Calculated properties

At the r²SCAN level, a (001) slab of Mn₁₁Sb₈ (#62) shows a work function φ of 4.32 eV.

According to RPBE, the (001) surface of ScNi3Zn9 (C2/m) has a RPBE E_ad(OH) of -0.38 eV, an energy of chlorine adsorption with the revised Perdew–Burke–Ernzerhof (RPBE) functional of -1.36 eV and a ΔE_Cl* − ΔE_OH* from RPBE of -0.975 eV.

According to r²SCAN, SrCaLaBiO₆ (#7) has a formation energy per atom of -2.65 eV/atom.

At the HSE06 level, Cu₂CdSnSe₂S₂ (#5) shows a formation energy per atom of -0.52 eV/atom.

At the r2SCAN+rVV10 level, LaLuO3 (Pnma) shows a formation energy per atom of -3.85 eV/atom.

At the r2SCAN+rVV10 with the RPA's correction level, a neutral Ag vacancy in AgAlTe2 (I-42d) shows a RPA-corrected silver vacancy formation energy of 0.86 eV.

According to derived from HSE06, and from the study of doping limits (r2SCAN, against HSE06's band edges), Sc₃O₄Br (#63) has a width of the Fermi-level window between the doping limits of 4.91 eV.

According to HSE06 with spin-orbit coupling, Cu₂In₂Te₃S (#5) has a computed band-gap energy of 0.82 eV.

At the r2SCAN+rVV10 level, CaY₂Te₄ (#10) shows a ρ_calc of 5.04 g/cm³, a decomposition energy (negative if stable) of 13 meV per atom and a cohesive energy E_c of 4.72 eV/atom.

At the r²SCAN level, Al₂Se₃ (#9) shows a magnetic moment per atom of 0.00 μB/atom.

At the r²SCAN level, a (101) slab of HfTi₂Al₅ (#139) shows a surface formation energy of 1.91 J m⁻².

At the r²SCAN level, Ba₄Mn₃TiO₁₂ (#166) shows an atomic volume of 12.8 Å³/atom.

According to r2SCAN+rVV10, LuMoO4 (P-1) (no spin) has an atomic volume of 12.3 Å³/atom.

According to r2SCAN+U, SrBi₃Fe₃TiO₁₂ (#1) has a bulk modulus B_0 of 116 GPa.

According to r²SCAN, Ca₁₆CrSi₇O₃₂ (#1) has a bulk modulus B_0 of 108 GPa.

At the r²SCAN level, LaRhZn (Pnma) shows an atomic volume of 20.6 Å³/atom.

At the r2SCAN+rVV10 level, InZr₃N₂ (#194) shows a bulk modulus B_0 of 173 GPa.

At the HSE06 level, Cr₂GeO₅ (#63) shows an atomic volume of 10.7 Å³/atom.

According to r²SCAN, HfTaC (#62) has a magnetic moment per atom of 0.00 μB/atom.

At the r2SCAN+rVV10 level, YScAl (#63) shows a computed band-gap energy of 0.00 eV.

According to r²SCAN, a (001) slab of Cs₃PrO₃ (#12) has a surface formation energy of 0.25 J m⁻².

According to r2SCAN+rVV10, a (112) slab of Be₂SeS (#115) has a surface formation energy of 0.76 J m⁻².

According to DD-r2SCANH with spin-orbit coupling, Pb₃HgNb₂O₉ (#8) has a computed band-gap energy of 3.23 eV.

At the r2SCAN+rVV10 level, orthorhombic SiAs₂ shows a magnetic moment per atom of 0.00 μB/atom.